Computed values

wurtzite GaN in P6₃mc, Nb incorporated on the Ga sublattice, defect charge +1, spin magnetic moment 1 μB
functional: HSE06
remark: from a small supercell, whose images affect the defect strongly
on-site force constant of Nb (softest direction): 16.2 eV/Å²
on-site force constant of Nb (intermediate direction): 18.2 eV/Å²
on-site force constant of Nb (stiffest direction): 33.1 eV/Å²